Calculated properties

NbVO5 (P21/m, no. 11) / DFT-PBEsol / electron band mass 1.71 mₑ